According to r2SCAN+rVV10, a (31-1)-oriented surface of Ba3LaO4 in C2/m has a work function of 2.63 eV.

According to r²SCAN, a (112)-oriented surface of La2Ni4CuSb3 in P-4m2 (spin-unpolarized) has a work function of 3.89 eV.

At the r²SCAN level, a (10-17)-oriented surface of La2PSe in R-3m shows a work function of 2.84 eV.

At the r²SCAN level, a (110)-oriented surface of TiMoAs2 in Pmc2_1 shows a work function of 4.77 eV.

According to r²SCAN, a (105)-oriented surface of ThTc2Si2 in I4/mmm has a work function of 3.78 eV.

At the r²SCAN level, a (121)-oriented surface of LiSc4Ge4 in Pnma shows a work function of 2.84 eV.

According to r²SCAN, a (02-1)-oriented surface of Pd4Cu5Al in P-1 has a work function of 4.84 eV.

According to r²SCAN, a (211)-oriented surface of Ta3B2 in P4/mbm has a work function of 4.06 eV.

According to r2SCAN+rVV10, a (12-38)-oriented surface of TiW7 in R-3m has a work function of 4.27 eV.

At the r2SCAN+rVV10 level, a (100)-oriented surface of PdIn3Sn4 in I4/mmm shows a work function of 4.14 eV.

According to r²SCAN, a (302)-oriented surface of HfZrO in P2_1/c has a work function of 3.18 eV.

At the r²SCAN level, a (110)-oriented surface of Ca3ZnO in Cmcm shows a work function of 2.81 eV.

According to r2SCAN+rVV10, a (10-10)-oriented surface of RbHfSe2 in P-3m1 has a work function of 2.66 eV.

According to r²SCAN, a (301)-oriented surface of NbRuB in Pmma has a work function of 4.25 eV.

At the r2SCAN+rVV10 level, a (321)-oriented surface of ordered Ag2Te0.5Se2.5 in I4/m shows a work function of 5.33 eV.

According to r²SCAN, a (100)-oriented surface of Co3Sn7 in Im-3m (spin-unpolarized) has a work function of 4.46 eV.

According to r²SCAN, the (001) surface of ZrTiCo in Pnma (no spin) has a work function of 3.16 eV.

At the r2SCAN+rVV10 level, a (01-18)-oriented surface of Sn4SbTe3 in R-3m shows a work function of 4.45 eV.

At the r²SCAN level, a (211)-oriented surface of Ta3Al in Pm-3n shows a work function of 4.02 eV.

At the r²SCAN level, a (211)-oriented surface of Ti2MoIr in Fm-3m shows a work function of 3.93 eV.

At the r²SCAN level, a (110)-oriented surface of ordered W0.75Mo0.25 in Fm-3m shows a work function of 4.79 eV.

At the r2SCAN+rVV10 level, a (001)-oriented surface of BaPb2Bi2 in I4/mmm shows a work function of 3.72 eV.

According to r²SCAN, the (112) surface of Tm2CdIn5 in P4/mmm has a work function of 3.99 eV.

According to r²SCAN, a (10-1)-oriented surface of Ta3C2O in C2/m has a work function of 4.07 eV.

At the r²SCAN level, a (110)-oriented surface of Co9Si4B2 in I-42m shows a work function of 5.00 eV.

At the r²SCAN level, a (112)-oriented surface of Sc4MgAg3 in Pmmm shows a work function of 3.76 eV.

According to r²SCAN, a (11-20)-oriented surface of CaNb2N3 in P6_3/mcm has a work function of 3.04 eV.

According to r²SCAN, the (103) surface of Mg4NiIn in P4/mmm (no spin) has a work function of 3.75 eV.

According to r²SCAN, a (110)-oriented surface of Ti6IrAu in Pm-3 has a work function of 3.25 eV.

According to r²SCAN, a (110)-oriented surface of Sc5Se3 in Pnma has a work function of 3.04 eV.

At the r²SCAN level, a (132)-oriented surface of Ti3GaO in Cmcm shows a work function of 3.78 eV.

According to r²SCAN, a (210)-oriented surface of Hf2CuSi2 in P4/mbm has a work function of 4.32 eV.